DD-PBE0 on HSE06 geometries gives a complex of substitutional carbon and the chromium interstitial (C_{Si}–Cr_{i}) in Si (charge 0, spin 2, about Cs symmetry, nucleus: Si with 4 Si at 2.36 Å, 3.3 Å from the atom with the most spin) a net spin within the atom's Voronoi cell of 0.021 electrons.